Simulation summary

[PBE+D3(BJ)] MgZnCl4 (space group P2/m): theoretical smallest direct gap = 4.463 eV
[PBE] CuCaP (space group P63/mmc, hexagonal), (11-20) surface, 8.1 Å thick: theoretical smallest direct gap = 0.728 eV